When the gold (111) surface with adsorbed O from an O$_{2}$ exposure of 30 × 10⁻⁶ Torr·s at 400 K is calculated with kinetic Monte Carlo on BEEF-vdW (VASP), the oxygen coverage θ$_{O}$ is 0.00 ML.
We ran PET-MAD (a learned potential) on a Σ7(0001) twist GB in ruthenium containing interstitial sulfur at site 1 and found that its segregation energy per point defect is 0.0966 eV, its specific grain-boundary energy is 1.13 J m-2 and its excess volume per unit area is 0.348 angstrom.
When O/W(110) at +2% strain is calculated with the mean of r²SCAN and BEEF-vdW, the ΔE$_{ads}$(O, θ = 1/4 ML) is -4.21 eV, the O adsorption energy (θ = 1/4 → 1/2 ML) is -4.16 eV, the E$_{ads}$(O) from 1/2 to 1 ML is -3.63 eV, the work function shift at 1/4 ML coverage is -0.06 eV, the vertical vibrational frequency of oxygen at a coverage of 1/4 monolayer is 490 cm⁻¹ and the E(swapped) − E(unswapped) for the top two layers under oxygen is 0.00 eV per atom.
When a Σ3(112) grain boundary in W with S for its tight atom is calculated with PET-MAD (a learned potential), the segregation energy per point defect is -1.75 eV, the specific grain-boundary energy is -1.55 J m-2 and the excess volume per unit area is 1.10 angstrom.
We ran PET-MAD (a learned potential) on the Ge jump along O–Pb–O at Si(001)/SiO$_{2}$ with interface roughness (Pb replacing Si⁴⁺, around 25, Si–O–Si bond angles of 146° and 135°) and found that its formation energy with respect to the atom in crystalline silicon is -2.57 eV and its E$_{final}$ − E$_{initial}$ for the jump is 2.52 eV.
We ran OrbMol (a learned potential, on PBE0 structures) on H$_{3}$Ge–Cl bond insertion by AlF and found that its E(separated reactants) − E(complex) is 18.45 kJ mol⁻¹ and its energy change of the reaction is -156.46 kJ mol⁻¹.
When a Σ5(210) grain boundary in Cu is calculated with r²SCAN (our DFT code, on a learned potential's structure, coarse mesh), the specific grain-boundary energy is 1.01 J m-2.
We ran r²SCAN (VASP, four layers) on O/Re(1 ML)/Tc(0001) and found that its ΔE$_{ads}$(O, θ = 1/4 ML) is -3.58 eV, its O adsorption energy (θ = 1/4 → 1/2 ML) is -3.51 eV, its E$_{ads}$(O) from 1/2 to 1 ML is -3.03 eV, its work function shift at 1/4 ML coverage is 0.13 eV and its vertical vibrational frequency of oxygen at a coverage of 1/4 monolayer is 564 cm⁻¹.
We ran PET-MAD (a learned potential) on O/Al/Re/Al(111) at +7% strain and found that its ΔE$_{ads}$(O, θ = 1/4 ML) is -5.43 eV, its O adsorption energy (θ = 1/4 → 1/2 ML) is -5.68 eV, its E$_{ads}$(O) from 1/2 to 1 ML is -6.13 eV and its vertical vibrational frequency of oxygen at a coverage of 1/4 monolayer is 310 cm⁻¹.
We ran a tunnelling model on r²SCAN (VASP, relaxed) on B_Si at the a-Ti$_{0.50}$Si$_{0.50}$/Si contact (plane 4, site 1, 4 Si neighbours, sample 6) and found that its log10 of the specific contact resistivity in Ω·cm² is -9.30.
We ran PET-MAD (a learned potential) on a (11-24) grain boundary in Ru with F in hole 1 and found that its segregation energy per point defect is -1.44 eV, its specific grain-boundary energy is 0.982 J m-2 and its excess volume per unit area is 0.516 angstrom.
We ran PET-MAD (a learned potential) on Si hopping along Si⁰-Si²⁺-O at a Si(001)/SiO2 interface, model A (entry 7: Si-Si 2.40 Å, Si-O-Si 136°) at -7.0% strain and found that its formation energy with respect to the atom in crystalline silicon is 4.06 eV and its migration energy is 0.373 eV.